Simulation summary

Task: estimate the HSE06 result for ZrHfCN (No. 119) (remark: doubtful: it includes the strain energy of another functional's geometry).
Answer: formation energy per atom -1.49 eV atom⁻¹

Task: estimate the HSE06 result for BeCu3S4 (P-43m) (remark: doubtful: it includes the strain energy of another functional's geometry).
Answer: formation energy per atom -0.35 eV atom⁻¹

Task: estimate the PBEsol result for Ni4CuCo3 (No. 10).
Answer: formation energy per atom 0.04 eV atom⁻¹

Task: estimate the HSE06 result for Ga2Ru2La2C (No. 12) (remark: doubtful: it includes the strain energy of another functional's geometry).
Answer: formation energy per atom -0.63 eV atom⁻¹

Q: What does LDA give for Al5P3AsSb (R3m) (remark: doubtful: it includes the strain energy of another functional's geometry)?
A: The formation energy per atom is -0.43 eV atom⁻¹.

Task: estimate the AM05 result for Pt4RhTa5 (No. 123) (remark: doubtful: it includes the strain energy of another functional's geometry).
Answer: formation energy per atom -0.62 eV atom⁻¹

Q: What does LDA give for Ta2HfTe6 (No. 12) (remark: doubtful: it includes the strain energy of another functional's geometry)?
A: The formation energy per atom is -0.46 eV atom⁻¹.

Q: What does HSE06 give for FeRu4CoAl6 (Amm2) (remark: not the ground state; doubtful: it includes the strain energy of another functional's geometry)?
A: The formation energy per atom is -0.74 eV atom⁻¹.

Task: estimate the vdW-DF2 result for Rb3Te2Se (No. 143).
Answer: formation energy per atom -0.97 eV atom⁻¹

Task: estimate the MACE-MPA-0 (machine-learned potential) result for Mn12SiGe3 (No. 221).
Answer: formation energy per atom -0.14 eV atom⁻¹

Q: What does r2SCAN+D3(BJ) give for ZnLa2Ca (No. 71)?
A: The formation energy per atom is -0.11 eV atom⁻¹.

Q: What does PET-OMat-S (machine-learned potential) give for FeNaP (No. 129)?
A: The formation energy per atom is -0.50 eV atom⁻¹.

Q: What does r²SCAN give for Ga2Ag2GeO6 (No. 12)?
A: The formation energy per atom is -1.51 eV atom⁻¹.

Q: What does r²SCAN give for CsHO (Pnma)?
A: The formation energy per atom is -1.41 eV atom⁻¹.
As measured, CsHO (Cmcm) has a formation enthalpy of -417 kJ/mol, or -1.44 eV/atom (298 K).

Task: estimate the HSE06 result for Cs3H2F (I4/mmm).
Answer: formation energy per atom -1.02 eV atom⁻¹

Q: What does SevenNet-0 (machine-learned potential) give for RhSb3Se8 (R-3m) (remark: doubtful: it includes the strain energy of another functional's geometry)?
A: The formation energy per atom is -0.23 eV atom⁻¹.

Q: What does PET-OMat-S (machine-learned potential) give for HfPtGe (P-62m)?
A: The formation energy per atom is -0.84 eV atom⁻¹.

Q: What does SevenNet-0 (machine-learned potential) give for Sc2Zr2Se5S (Pm)?
A: The formation energy per atom is -1.51 eV atom⁻¹.

Task: estimate the HSE06 result for Cu8La4As5P (No. 5) (remark: doubtful: it includes the strain energy of another functional's geometry).
Answer: formation energy per atom -0.74 eV atom⁻¹

Task: estimate the r2SCAN+rVV10 result for Ta2WS5Se (Cm).
Answer: formation energy per atom -1.11 eV atom⁻¹

Task: estimate the PBEsol result for La2PAs (No. 166).
Answer: formation energy per atom -1.55 eV atom⁻¹

Task: estimate the PBEsol result for InAu2Hf2 (No. 136).
Answer: formation energy per atom -0.51 eV atom⁻¹

Q: What does PET-MAD-S 1.6 (machine-learned potential) give for Sc5GeTe5 (No. 12)?
A: The formation energy per atom is -1.36 eV atom⁻¹.

Q: What does PBEsol give for BiPbAsO5 (No. 2)?
A: The formation energy per atom is -1.35 eV atom⁻¹.

Task: estimate the PBEsol result for Au2PtMg3 (No. 123).
Answer: formation energy per atom -0.66 eV atom⁻¹

Q: What does LDA give for Bi2Ni3Te2 (No. 12) (remark: doubtful: it includes the strain energy of another functional's geometry)?
A: The formation energy per atom is -0.16 eV atom⁻¹.

Q: What does r2SCAN+rVV10 give for TaHfZr2C2N2 (No. 12) (remark: doubtful: it includes the strain energy of another functional's geometry)?
A: The formation energy per atom is -1.46 eV atom⁻¹.

Q: What does PBEsol give for Pt2CoRh (No. 166)?
A: The formation energy per atom is 0.00 eV atom⁻¹.

Q: What does MACE-MPA-0 (machine-learned potential) give for Sc3Zr3MnBi2 (P-62m)?
A: The formation energy per atom is -0.41 eV atom⁻¹.

Task: estimate the PBEsol result for YPdGa2 (Cmcm).
Answer: formation energy per atom -0.86 eV atom⁻¹

Task: estimate the BEEF-vdW result for MnCu4Te4 (No. 121) (remark: doubtful: it includes the strain energy of another functional's geometry).
Answer: formation energy per atom -0.06 eV atom⁻¹

Q: What does r²SCAN give for Fe3RuTa2 (No. 194)?
A: The formation energy per atom is -0.10 eV atom⁻¹.